compound, symmetry, case, functional, remark, result
germanium (Ge), Fd-3m, "interstitial H at the perfect screw dislocation, Burgers vector 1/2⟨110⟩, line along ⟨110⟩, core structure: glide set, reconstructed with a double period, one defect per 16.1 Å of line", HSE06 on r²SCAN geometries, not checked against measurements; an electronic state is unsure, "most stable charge state (at the core, Fermi level 48% of the way up the gap) 0.00 e; most stable charge state (in the bulk, Fermi level 48% of the way up the gap) 1 e; transition level above the bulk valence band (+1/0, at the core) 0.28 eV; transition level above the bulk valence band (0/-1, at the core) 0.38 eV; transition level above the bulk valence band (+1/-1, in the bulk) 0.47 eV"
Ru_i in a-SiCN:H ([H] = 39 at.%), -, EF at midgap, r2SCAN meta-GGA, not checked against measurements; the glass is a bond-switching model, most stable charge state 0.00 e